- rhombohedral lanthanum aluminate, Mn incorporated on the Al sublattice (Mn_Al), global-minimum configuration found for each charge state: DFT-r2SCAN (remark: rough, as the host's stress is far from linear; not checked against measurements) pressure coefficient of the transition level's height above the valence band (0/-1) 43 meV/GPa, pressure coefficient of the transition level's depth below the conduction band (0/-1) -49 meV/GPa